Formula, Space group, Functional, Result, experiment
tetragonal ReCuAl2, #123, DFT-r2SCAN, ρ_calc 9.38 g/cc; E_hull (compound itself excluded from the hull) 94 meV per atom; energy of cohesion 4.88 eV per atom; DOS at the Fermi level 0.39 per eV per atom, -
santarosaite (CuB2O4), -, r2SCAN+U, ρ_calc 4.00 g/cc; E_hull (compound itself excluded from the hull) -53 meV per atom, density 3.86 g/cm³ (powder)
pyrochlore In2Ge2O7, -, DFT-r2SCAN, ρ_calc 7.00 g/cc; E_hull (compound itself excluded from the hull) -8 meV per atom; energy of cohesion 4.79 eV per atom, -
P2S3, P21/c, r2SCAN+rVV10, ρ_calc 2.30 g/cc; E_hull (compound itself excluded from the hull) 30 meV per atom; energy of cohesion 3.45 eV per atom, -
Ti2Ni2Sn, P42/mnm, DFT-r2SCAN, ρ_calc 7.51 g/cc; E_hull (compound itself excluded from the hull) 13 meV per atom; energy of cohesion 4.88 eV per atom; DOS at the Fermi level 0.46 per eV per atom, -
tetragonal Rh4Zn2Ga3, #139, DFT-r2SCAN, ρ_calc 10.28 g/cc; E_hull (compound itself excluded from the hull) 25 meV per atom; energy of cohesion 4.31 eV per atom; DOS at the Fermi level 0.23 per eV per atom, -
Ca3LaTi4N8, Cmm2, DFT-r2SCAN, ρ_calc 4.35 g/cc; E_hull (compound itself excluded from the hull) 11 meV per atom; energy of cohesion 5.85 eV per atom; DOS at the Fermi level 0.16 per eV per atom, -
cubic Cu4Zn3Sn, #229, DFT-r2SCAN, ρ_calc 8.66 g/cc; E_hull (compound itself excluded from the hull) 113 meV per atom; energy of cohesion 2.88 eV per atom; DOS at the Fermi level 0.19 per eV per atom, -
monoclinic TiNbTe4, #13, r2SCAN+rVV10, ρ_calc 6.54 g/cc; E_hull (compound itself excluded from the hull) 25 meV per atom; energy of cohesion 4.25 eV per atom; DOS at the Fermi level 0.43 per eV per atom, -
fluorite-type TmH2, -, DFT-PBEsol, ρ_calc 8.94 g/cc; E_hull (compound itself excluded from the hull) -23 meV per atom; DOS at the Fermi level 0.20 per eV per atom, density 8.61 g/cm³ (fluorite)
tetragonal KCuCl4, #140, r2SCAN+U+rVV10, ρ_calc 2.58 g/cc; E_hull (compound itself excluded from the hull) 112 meV per atom, -
KNa2CoV2O8, P-3, r2SCAN+rVV10, ρ_calc 3.66 g/cc; E_hull (compound itself excluded from the hull) 32 meV per atom; energy of cohesion 5.18 eV per atom, -
Ti4MoAl, P3m1, DFT-r2SCAN, ρ_calc 5.26 g/cc; E_hull (compound itself excluded from the hull) 39 meV per atom; energy of cohesion 4.85 eV per atom; DOS at the Fermi level 0.60 per eV per atom, -
triclinic K2GeH2, #2, DFT-r2SCAN, ρ_calc 1.70 g/cc; E_hull (compound itself excluded from the hull) 126 meV per atom; energy of cohesion 2.18 eV per atom; DOS at the Fermi level 0.18 per eV per atom, -
orthorhombic MgRhIn, #43, DFT-r2SCAN, ρ_calc 7.83 g/cc; E_hull (compound itself excluded from the hull) 64 meV per atom; energy of cohesion 3.63 eV per atom; DOS at the Fermi level 0.23 per eV per atom, -
monoclinic Cs2Cd3Te4, #13, r2SCAN+rVV10, ρ_calc 5.41 g/cc; E_hull (compound itself excluded from the hull) -34 meV per atom; energy of cohesion 2.60 eV per atom, Cs2Cd3Te4 (phase not stated): density 5.54 g/cm³